First-principles data

| Compound | Space group | System | Theory | Specific surface energy [J m⁻²] |
|---|---|---|---|---|
| HfNb2C2 (hafnium niobium carbide) | R-3m | (0001) surface plane | r2SCAN+rVV10 | 2.92 |